We ran HSE06 hybrid DFT on K3HoS3 (C2/m, #12) (remark: 4f levels left out) and found that its calculated band gap is 3.44 eV.
We ran PBEsol, at 300 K with vibrations on RbNa2HoBr6 (C2, #5) and found that its PBEsol volume at 300 K including vibrational effects is 38.17 Å3/atom.